Calculated properties

Within LDA (VWN), Li2ThBi2 (P-3m1) (at 2 GPa) is found to have a hole conductivity effective mass (directional harmonic mean) of 0.273 m0.

C10H8I2N2Pt (C2/c) (at 4 GPa) was studied in TM (remark: doubtful), where its hole conductivity effective mass (directional harmonic mean) equals 2.258 m0.

Within rVV10, C2H6Zn (P21/c) (at 2 GPa) (remark: doubtful) is found to have a hole conductivity effective mass (directional harmonic mean) of 1.925 m0.

C14H8O2 (P21/c) (at 1 GPa) was studied in r2SCAN meta-GGA (remark: doubtful), where its hole conductivity effective mass (directional harmonic mean) equals 5.260 m0.

Within DFT (PBEsol), PbHfS3 (R3c) (-1.6% biaxial strain in the (0001) plane) is found to have a hole conductivity effective mass (directional harmonic mean) of 0.577 m0, a strain energy of 5.141 meV per atom and a mean in-plane stress σ∥ (positive = tensile) of -2.165 GPa.

ordered GaSe0.75S0.25 (P63mc) (+2.4% strain applied along the [1-100] axis) was studied in r2SCAN meta-GGA, where its hole conductivity effective mass (directional harmonic mean) equals 0.340 m0.

Zr3GeO8 (I-42m) (at 1.5 GPa) was studied in TASK, where its hole conductivity effective mass (directional harmonic mean) equals 1.938 m0.

Within DFT (PBEsol), KAgC2N2 (R-3m) is found to have a hole conductivity effective mass (directional harmonic mean) of 2.728 m0, a stiffness matrix element C11 of 11.22 GPa, a stiffness matrix element C12 of 5.54 GPa, a stiffness matrix element C13 of 15.46 GPa and a stiffness matrix element C33 of 69.18 GPa.

MgS (P63mc) was studied in DFT-LDA, where its hole conductivity effective mass (directional harmonic mean) equals 0.720 m0.

Within mBJ, C5FeO5 (C2/c) (at 8 GPa) (remark: doubtful) is found to have a hole conductivity effective mass (directional harmonic mean) of 6.494 m0.

Within LAK, Ca2AuO2I (R-3m) is found to have a hole conductivity effective mass (directional harmonic mean) of 0.606 m0.

C6Al2Cl10N2S4 (P-1) (at 0.5 GPa) was studied in r2SCAN+D4 (remark: doubtful), where its hole conductivity effective mass (directional harmonic mean) equals 2.917 m0.